{"formula": "PtSnSe", "sg": "Pca21", "case": "temperature: 300", "xc": "DFT-r2SCAN", "lattice thermal conductivity along the most conductive direction at 300 K (BTE, r2SCAN) [W/(m·K)]": 10.97, "isotope-pure κph at T = 300 K, averaged over directions (BTE, r2SCAN) [W/(m·K)]": 10.05, "Γ_4ph/Γ_total of heat-carrying phonons at 300 K (r2SCAN, BTE) [%]": 2.7, "MFP below which phonons contribute 50% of κ_lat at 300 K (r²SCAN, BTE) [nm]": 118.4, "lattice thermal conductivity κa at 300 K from r2SCAN BTE calculations [W/(m·K)]": 9.96, "lattice contribution to the thermal conductivity along b at 300 K (Boltzmann transport, r2SCAN meta-GGA) [W/(m·K)]": 8.64}
{"formula": "chalcopyrite BeGeAs2", "case": "temperature: 300", "xc": "r²SCAN+rVV10", "lattice thermal conductivity along the most conductive direction at 300 K (BTE, r2SCAN) [W/(m·K)]": 47.56, "isotope-pure κph at T = 300 K, averaged over directions (BTE, r2SCAN) [W/(m·K)]": 49.68, "Γ_4ph/Γ_total of heat-carrying phonons at 300 K (r2SCAN, BTE) [%]": 6.0, "MFP below which phonons contribute 50% of κ_lat at 300 K (r²SCAN, BTE) [nm]": 386.9, "lattice thermal conductivity κa at 300 K from r2SCAN BTE calculations [W/(m·K)]": 47.56, "lattice contribution to the thermal conductivity along b at 300 K (Boltzmann transport, r2SCAN meta-GGA) [W/(m·K)]": 47.56}
{"formula": "LaNb3S6", "sg": "P6322", "case": "temperature: 300", "xc": "r²SCAN+rVV10", "lattice thermal conductivity along the most conductive direction at 300 K (BTE, r2SCAN) [W/(m·K)]": 9.55, "isotope-pure κph at T = 300 K, averaged over directions (BTE, r2SCAN) [W/(m·K)]": 7.82, "Γ_4ph/Γ_total of heat-carrying phonons at 300 K (r2SCAN, BTE) [%]": 3.5, "MFP below which phonons contribute 50% of κ_lat at 300 K (r²SCAN, BTE) [nm]": 35.3, "lattice thermal conductivity κa at 300 K from r2SCAN BTE calculations [W/(m·K)]": 9.55, "lattice contribution to the thermal conductivity along b at 300 K (Boltzmann transport, r2SCAN meta-GGA) [W/(m·K)]": 9.55}
{"formula": "PtHfO4", "sg": "P2/c", "xc": "DFT-r2SCAN", "lattice thermal conductivity along the most conductive direction at 300 K (BTE, r2SCAN) [W/(m·K)]": 23.03, "phonon thermal conductivity divided by linear expansion coefficient at 300 K from r2SCAN [MW/m]": 5.98}
{"formula": "Cs2SmReN4", "sg": "P21/m", "xc": "DFT-r2SCAN", "lattice thermal conductivity along the most conductive direction at 300 K (BTE, r2SCAN) [W/(m·K)]": 1.65}
{"formula": "Mg2NbO2F3", "sg": "Pmn21", "case": "temperature: 300", "xc": "DFT-r2SCAN", "lattice thermal conductivity along the most conductive direction at 300 K (BTE, r2SCAN) [W/(m·K)]": 21.48, "isotope-pure κph at T = 300 K, averaged over directions (BTE, r2SCAN) [W/(m·K)]": 11.72, "Γ_4ph/Γ_total of heat-carrying phonons at 300 K (r2SCAN, BTE) [%]": 5.5, "MFP below which phonons contribute 50% of κ_lat at 300 K (r²SCAN, BTE) [nm]": 24.9, "lattice thermal conductivity κa at 300 K from r2SCAN BTE calculations [W/(m·K)]": 21.48, "lattice contribution to the thermal conductivity along b at 300 K (Boltzmann transport, r2SCAN meta-GGA) [W/(m·K)]": 2.62}
{"formula": "ordered PtSe0.5S0.5", "sg": "P-4m2", "xc": "DFT-r2SCAN", "lattice thermal conductivity along the most conductive direction at 300 K (BTE, r2SCAN) [W/(m·K)]": 51.63, "κL(isotopically pure)/κL(natural) − 1 (r2SCAN, 300 K) [%]": 2.0}
{"formula": "HgCd7Te8", "sg": "F-43m", "xc": "r²SCAN+rVV10", "lattice thermal conductivity along the most conductive direction at 300 K (BTE, r2SCAN) [W/(m·K)]": 1.79}
{"formula": "MgZr(BO3)2", "sg": "R-3", "case": "temperature: 300", "xc": "DFT-r2SCAN", "lattice thermal conductivity along the most conductive direction at 300 K (BTE, r2SCAN) [W/(m·K)]": 9.74, "isotope-pure κph at T = 300 K, averaged over directions (BTE, r2SCAN) [W/(m·K)]": 9.34, "Γ_4ph/Γ_total of heat-carrying phonons at 300 K (r2SCAN, BTE) [%]": 3.8, "MFP below which phonons contribute 50% of κ_lat at 300 K (r²SCAN, BTE) [nm]": 29.9, "lattice thermal conductivity κa at 300 K from r2SCAN BTE calculations [W/(m·K)]": 9.74, "lattice contribution to the thermal conductivity along b at 300 K (Boltzmann transport, r2SCAN meta-GGA) [W/(m·K)]": 9.74}
{"formula": "Al6WO12", "sg": "R-3", "case": "temperature: 300", "xc": "DFT-r2SCAN", "lattice thermal conductivity along the most conductive direction at 300 K (BTE, r2SCAN) [W/(m·K)]": 14.77, "isotope-pure κph at T = 300 K, averaged over directions (BTE, r2SCAN) [W/(m·K)]": 14.72, "Γ_4ph/Γ_total of heat-carrying phonons at 300 K (r2SCAN, BTE) [%]": 2.2, "MFP below which phonons contribute 50% of κ_lat at 300 K (r²SCAN, BTE) [nm]": 65.6, "lattice thermal conductivity κa at 300 K from r2SCAN BTE calculations [W/(m·K)]": 14.77, "lattice contribution to the thermal conductivity along b at 300 K (Boltzmann transport, r2SCAN meta-GGA) [W/(m·K)]": 14.77}
{"formula": "3R-copper gallium oxide", "case": "temperature: 300", "xc": "DFT-r2SCAN", "lattice thermal conductivity along the most conductive direction at 300 K (BTE, r2SCAN) [W/(m·K)]": 41.89, "isotope-pure κph at T = 300 K, averaged over directions (BTE, r2SCAN) [W/(m·K)]": 30.10, "Γ_4ph/Γ_total of heat-carrying phonons at 300 K (r2SCAN, BTE) [%]": 14.8, "MFP below which phonons contribute 50% of κ_lat at 300 K (r²SCAN, BTE) [nm]": 120.1, "lattice thermal conductivity κa at 300 K from r2SCAN BTE calculations [W/(m·K)]": 23.39, "lattice contribution to the thermal conductivity along b at 300 K (Boltzmann transport, r2SCAN meta-GGA) [W/(m·K)]": 23.39}
{"formula": "GaGe2AsTe6", "sg": "R3", "case": "temperature: 300", "xc": "r²SCAN+rVV10", "lattice thermal conductivity along the most conductive direction at 300 K (BTE, r2SCAN) [W/(m·K)]": 1.64, "isotope-pure κph at T = 300 K, averaged over directions (BTE, r2SCAN) [W/(m·K)]": 1.32, "Γ_4ph/Γ_total of heat-carrying phonons at 300 K (r2SCAN, BTE) [%]": 5.0, "MFP below which phonons contribute 50% of κ_lat at 300 K (r²SCAN, BTE) [nm]": 42.3, "lattice thermal conductivity κa at 300 K from r2SCAN BTE calculations [W/(m·K)]": 1.64, "lattice contribution to the thermal conductivity along b at 300 K (Boltzmann transport, r2SCAN meta-GGA) [W/(m·K)]": 1.64}
{"formula": "zinc cobaltite", "sg": "Fd-3m", "case": "temperature: 300", "xc": "DFT-r2SCAN", "lattice thermal conductivity along the most conductive direction at 300 K (BTE, r2SCAN) [W/(m·K)]": 57.73, "isotope-pure κph at T = 300 K, averaged over directions (BTE, r2SCAN) [W/(m·K)]": 60.16, "Γ_4ph/Γ_total of heat-carrying phonons at 300 K (r2SCAN, BTE) [%]": 4.0, "MFP below which phonons contribute 50% of κ_lat at 300 K (r²SCAN, BTE) [nm]": 212.4, "lattice thermal conductivity κa at 300 K from r2SCAN BTE calculations [W/(m·K)]": 57.73, "lattice contribution to the thermal conductivity along b at 300 K (Boltzmann transport, r2SCAN meta-GGA) [W/(m·K)]": 57.73}
{"formula": "KNiF5", "sg": "P21", "xc": "DFT-r2SCAN", "lattice thermal conductivity along the most conductive direction at 300 K (BTE, r2SCAN) [W/(m·K)]": 1.39}
{"formula": "BeB2O4", "sg": "I-42d", "case": "temperature: 300", "xc": "DFT-r2SCAN", "lattice thermal conductivity along the most conductive direction at 300 K (BTE, r2SCAN) [W/(m·K)]": 144.32, "isotope-pure κph at T = 300 K, averaged over directions (BTE, r2SCAN) [W/(m·K)]": 149.29, "Γ_4ph/Γ_total of heat-carrying phonons at 300 K (r2SCAN, BTE) [%]": 1.5, "MFP below which phonons contribute 50% of κ_lat at 300 K (r²SCAN, BTE) [nm]": 144.1, "lattice thermal conductivity κa at 300 K from r2SCAN BTE calculations [W/(m·K)]": 144.32, "lattice contribution to the thermal conductivity along b at 300 K (Boltzmann transport, r2SCAN meta-GGA) [W/(m·K)]": 144.32}
{"formula": "LuCuO2", "sg": "Pnma", "xc": "DFT-r2SCAN", "lattice thermal conductivity along the most conductive direction at 300 K (BTE, r2SCAN) [W/(m·K)]": 9.88}
{"formula": "MgSi10C10", "sg": "P3m1", "case": "temperature: 300", "xc": "DFT-r2SCAN", "lattice thermal conductivity along the most conductive direction at 300 K (BTE, r2SCAN) [W/(m·K)]": 146.03, "isotope-pure κph at T = 300 K, averaged over directions (BTE, r2SCAN) [W/(m·K)]": 132.79, "Γ_4ph/Γ_total of heat-carrying phonons at 300 K (r2SCAN, BTE) [%]": 3.4, "MFP below which phonons contribute 50% of κ_lat at 300 K (r²SCAN, BTE) [nm]": 102.8, "lattice thermal conductivity κa at 300 K from r2SCAN BTE calculations [W/(m·K)]": 146.03, "lattice contribution to the thermal conductivity along b at 300 K (Boltzmann transport, r2SCAN meta-GGA) [W/(m·K)]": 146.03}
{"formula": "Cu3NiPd2O6", "sg": "Pmna", "case": "temperature: 300", "xc": "DFT-r2SCAN", "remark": "without scattering by spins", "lattice thermal conductivity along the most conductive direction at 300 K (BTE, r2SCAN) [W/(m·K)]": 49.81, "isotope-pure κph at T = 300 K, averaged over directions (BTE, r2SCAN) [W/(m·K)]": 47.73, "lattice thermal conductivity κa at 300 K from r2SCAN BTE calculations [W/(m·K)]": 49.65, "lattice contribution to the thermal conductivity along b at 300 K (Boltzmann transport, r2SCAN meta-GGA) [W/(m·K)]": 36.37, "κL along c at 300 K (r2SCAN-BTE) [W/(m·K)]": 49.81}
{"formula": "BeGa2GeN4", "sg": "I-4", "xc": "r²SCAN+rVV10", "lattice thermal conductivity along the most conductive direction at 300 K (BTE, r2SCAN) [W/(m·K)]": 79.32, "increase in lattice thermal conductivity on isotopic purification at 300 K (dispersion-corrected r2SCAN) [%]": 14.5}
{"formula": "tungstic oxide", "sg": "P6", "case": "temperature: 300", "xc": "DFT-r2SCAN", "lattice thermal conductivity along the most conductive direction at 300 K (BTE, r2SCAN) [W/(m·K)]": 6.62, "isotope-pure κph at T = 300 K, averaged over directions (BTE, r2SCAN) [W/(m·K)]": 3.29, "Γ_4ph/Γ_total of heat-carrying phonons at 300 K (r2SCAN, BTE) [%]": 7.8, "MFP below which phonons contribute 50% of κ_lat at 300 K (r²SCAN, BTE) [nm]": 6.3, "lattice thermal conductivity κa at 300 K from r2SCAN BTE calculations [W/(m·K)]": 1.53, "lattice contribution to the thermal conductivity along b at 300 K (Boltzmann transport, r2SCAN meta-GGA) [W/(m·K)]": 1.53}
{"formula": "ordered ZnTe0.5Se0.5", "sg": "I-42d", "case": "temperature: 300", "xc": "r²SCAN+rVV10", "lattice thermal conductivity along the most conductive direction at 300 K (BTE, r2SCAN) [W/(m·K)]": 11.66, "isotope-pure κph at T = 300 K, averaged over directions (BTE, r2SCAN) [W/(m·K)]": 12.04, "Γ_4ph/Γ_total of heat-carrying phonons at 300 K (r2SCAN, BTE) [%]": 15.3, "MFP below which phonons contribute 50% of κ_lat at 300 K (r²SCAN, BTE) [nm]": 118.1, "lattice thermal conductivity κa at 300 K from r2SCAN BTE calculations [W/(m·K)]": 11.66, "lattice contribution to the thermal conductivity along b at 300 K (Boltzmann transport, r2SCAN meta-GGA) [W/(m·K)]": 11.66}
{"formula": "chalcopyrite CdSiSb2", "case": "temperature: 300", "xc": "DFT-r2SCAN", "lattice thermal conductivity along the most conductive direction at 300 K (BTE, r2SCAN) [W/(m·K)]": 6.31, "isotope-pure κph at T = 300 K, averaged over directions (BTE, r2SCAN) [W/(m·K)]": 6.23, "Γ_4ph/Γ_total of heat-carrying phonons at 300 K (r2SCAN, BTE) [%]": 18.4, "MFP below which phonons contribute 50% of κ_lat at 300 K (r²SCAN, BTE) [nm]": 187.1, "lattice thermal conductivity κa at 300 K from r2SCAN BTE calculations [W/(m·K)]": 6.31, "lattice contribution to the thermal conductivity along b at 300 K (Boltzmann transport, r2SCAN meta-GGA) [W/(m·K)]": 6.31}
{"formula": "AlSiAs", "sg": "Pmn21", "case": "temperature: 300", "xc": "DFT-r2SCAN", "lattice thermal conductivity along the most conductive direction at 300 K (BTE, r2SCAN) [W/(m·K)]": 57.48, "isotope-pure κph at T = 300 K, averaged over directions (BTE, r2SCAN) [W/(m·K)]": 41.81, "Γ_4ph/Γ_total of heat-carrying phonons at 300 K (r2SCAN, BTE) [%]": 9.0, "MFP below which phonons contribute 50% of κ_lat at 300 K (r²SCAN, BTE) [nm]": 420.8, "lattice thermal conductivity κa at 300 K from r2SCAN BTE calculations [W/(m·K)]": 57.48, "lattice contribution to the thermal conductivity along b at 300 K (Boltzmann transport, r2SCAN meta-GGA) [W/(m·K)]": 28.42}
{"formula": "MgBeSe2", "sg": "I-42d", "case": "temperature: 300", "xc": "r²SCAN+rVV10", "lattice thermal conductivity along the most conductive direction at 300 K (BTE, r2SCAN) [W/(m·K)]": 19.38, "isotope-pure κph at T = 300 K, averaged over directions (BTE, r2SCAN) [W/(m·K)]": 20.41, "Γ_4ph/Γ_total of heat-carrying phonons at 300 K (r2SCAN, BTE) [%]": 7.0, "MFP below which phonons contribute 50% of κ_lat at 300 K (r²SCAN, BTE) [nm]": 107.8, "lattice thermal conductivity κa at 300 K from r2SCAN BTE calculations [W/(m·K)]": 19.38, "lattice contribution to the thermal conductivity along b at 300 K (Boltzmann transport, r2SCAN meta-GGA) [W/(m·K)]": 19.38}
{"formula": "ordered AlSb0.25As0.75", "sg": "P-43m", "xc": "r²SCAN+rVV10", "lattice thermal conductivity along the most conductive direction at 300 K (BTE, r2SCAN) [W/(m·K)]": 52.69}
{"formula": "copper antimony ditelluride", "sg": "Pnma", "case": "temperature: 300", "xc": "r²SCAN+rVV10", "lattice thermal conductivity along the most conductive direction at 300 K (BTE, r2SCAN) [W/(m·K)]": 2.07, "isotope-pure κph at T = 300 K, averaged over directions (BTE, r2SCAN) [W/(m·K)]": 1.44, "Γ_4ph/Γ_total of heat-carrying phonons at 300 K (r2SCAN, BTE) [%]": 14.2, "MFP below which phonons contribute 50% of κ_lat at 300 K (r²SCAN, BTE) [nm]": 31.4, "lattice contribution to the thermal conductivity along b at 300 K (Boltzmann transport, r2SCAN meta-GGA) [W/(m·K)]": 2.07, "κL along c at 300 K (r2SCAN-BTE) [W/(m·K)]": 0.81, "measured": "CuSbTe2 (phase not stated): thermal conductivity = 1.34 W/(m K)"}
{"formula": "BeSiB2N4", "sg": "I-4", "case": "temperature: 300", "xc": "DFT-r2SCAN", "lattice thermal conductivity along the most conductive direction at 300 K (BTE, r2SCAN) [W/(m·K)]": 261.28, "isotope-pure κph at T = 300 K, averaged over directions (BTE, r2SCAN) [W/(m·K)]": 285.18, "Γ_4ph/Γ_total of heat-carrying phonons at 300 K (r2SCAN, BTE) [%]": 1.1, "MFP below which phonons contribute 50% of κ_lat at 300 K (r²SCAN, BTE) [nm]": 255.6, "lattice thermal conductivity κa at 300 K from r2SCAN BTE calculations [W/(m·K)]": 261.28, "lattice contribution to the thermal conductivity along b at 300 K (Boltzmann transport, r2SCAN meta-GGA) [W/(m·K)]": 261.28}
{"formula": "RuBeSi", "sg": "I4mm", "case": "temperature: 300, grain: 20", "xc": "DFT-r2SCAN", "remark": "without scattering by electrons", "lattice thermal conductivity along the most conductive direction at 300 K (BTE, r2SCAN) [W/(m·K)]": 26.94, "isotope-pure κph at T = 300 K, averaged over directions (BTE, r2SCAN) [W/(m·K)]": 28.40, "lattice thermal conductivity κa at 300 K from r2SCAN BTE calculations [W/(m·K)]": 26.94, "lattice contribution to the thermal conductivity along b at 300 K (Boltzmann transport, r2SCAN meta-GGA) [W/(m·K)]": 26.94, "κL along c at 300 K (r2SCAN-BTE) [W/(m·K)]": 23.95}
{"formula": "AlIrTeO6", "sg": "P42nm", "case": "temperature: 300", "xc": "DFT-r2SCAN", "lattice thermal conductivity along the most conductive direction at 300 K (BTE, r2SCAN) [W/(m·K)]": 33.82, "isotope-pure κph at T = 300 K, averaged over directions (BTE, r2SCAN) [W/(m·K)]": 30.49, "Γ_4ph/Γ_total of heat-carrying phonons at 300 K (r2SCAN, BTE) [%]": 3.2, "MFP below which phonons contribute 50% of κ_lat at 300 K (r²SCAN, BTE) [nm]": 105.1, "lattice thermal conductivity κa at 300 K from r2SCAN BTE calculations [W/(m·K)]": 27.97, "lattice contribution to the thermal conductivity along b at 300 K (Boltzmann transport, r2SCAN meta-GGA) [W/(m·K)]": 27.97}
{"formula": "ScTiSbO6", "sg": "P312", "case": "temperature: 300", "xc": "DFT-r2SCAN", "lattice thermal conductivity along the most conductive direction at 300 K (BTE, r2SCAN) [W/(m·K)]": 7.80, "isotope-pure κph at T = 300 K, averaged over directions (BTE, r2SCAN) [W/(m·K)]": 7.44, "Γ_4ph/Γ_total of heat-carrying phonons at 300 K (r2SCAN, BTE) [%]": 3.9, "MFP below which phonons contribute 50% of κ_lat at 300 K (r²SCAN, BTE) [nm]": 39.4, "lattice thermal conductivity κa at 300 K from r2SCAN BTE calculations [W/(m·K)]": 7.80, "lattice contribution to the thermal conductivity along b at 300 K (Boltzmann transport, r2SCAN meta-GGA) [W/(m·K)]": 7.80}
{"formula": "rutile-type magnesium hydride", "xc": "DFT-r2SCAN", "lattice thermal conductivity along the most conductive direction at 300 K (BTE, r2SCAN) [W/(m·K)]": 47.69, "κL(isotopically pure)/κL(natural) − 1 (r2SCAN, 300 K) [%]": 17.3}
{"formula": "ZnSb2", "sg": "Pbca", "xc": "DFT-r2SCAN", "lattice thermal conductivity along the most conductive direction at 300 K (BTE, r2SCAN) [W/(m·K)]": 8.37}